DFT results

Calculations on a neutral Ca-on-Al antisite defect (site 2 of 3) in Ca$_{2}$YAl$_{9}$ intermetallic in R$\bar{3}$m (48-atom cell, from the pure elements) with GGA-PBEsol (remark: doubtful) yield a ΔE$_{f}$ of 0.94 eV. With DFT-LDA, we obtain for the (010) facet of CoNiCu$_{4}$ intermetallic in Cm (3.7 Å film) a work function Φ of 4.58 eV. With HSE06 hybrid DFT, we obtain for AgTl$_{4}$RbO$_{2}$S in P4/mmm (remark: doubtful: it includes the strain energy of another functional's geometry) a ΔE$_{f}$ of -0.33 eV atom⁻¹. Calculations on the (100) facet of USiSe in I4/mmm (3.9 Å film) with GGA-PBEsol yield a mean nearest-neighbor separation of 2.670 Å, a film thickness measured between the outermost atomic centers of 4.098 Å and a minimum interatomic distance of 2.459 Å. With r2SCAN meta-GGA, we obtain for the neutral F vacancy (5-fold site) in rubidium copper fluoride (Rb$_{2}$CuF$_{5}$) in P4/mmm (32-atom cell, from the pure elements) a ΔE$_{f}$ of 2.29 eV. With r2SCAN meta-GGA, we obtain for a neutral Al vacancy in InGaAl2P4 in Amm2 (32-atom cell) a mean outward displacement of first-shell atoms from the defect site of -0.540 Å and a largest atomic shift in the host crystal of 2.057 Å. With r2SCAN meta-GGA, we obtain for lanthanum lead carbide (La$_{5}$Pb$_{3}$C) in P6$_{3}$/mcm an a of 9.571 Å and a cell length c of 7.074 Å. With DD-RSH-CAM, we obtain for a Mn atom occupying a Zr lattice site in lanthanum zirconate pyrochlore (1 in 8) a calculated largest energy gap near the Fermi level of 4.510 eV, a calculated ε(lowest unoccupied) − ε(highest occupied) of 4.510 eV, a net spin magnetization integrated over the cell of 3 Bohr magnetons and a max. atomic spin moment m$_{s}$ of 3.388 Bohr magnetons. With r2SCAN+SOC, we obtain for a neutral Ga-on-Pt antisite defect (next to 4 Hf and 8 Pt) in HfPt$_{6}$Ga intermetallic in P4/mmm (32-atom cell, from the pure elements) (remark: doubtful: it includes the strain energy of another functional's geometry) a ΔE$_{f}$ of 0.22 eV. With OFR2, we obtain for neutral C in an interstitial position in IrPd$_{2}$Zn$_{5}$ intermetallic in I4/mmm (32-atom cell) a D(E) averaged from about 0.4 eV below to about 0.4 eV above E$_{F}$ of 0.290 states/eV per atom. With GGA-PBEsol, we obtain for Sr$_{6}$Si$_{2}$SO in C2/m an average distance between O and its 6 nearest neighbours of 2.575 Å and an average distance between S and its 6 nearest neighbours of 2.835 Å. With r2SCAN+rVV10, we obtain for a neutral Li interstitial in Tl2SnO3 in Pnma (48-atom cell, from the pure elements) a ΔE$_{f}$ of -0.51 eV.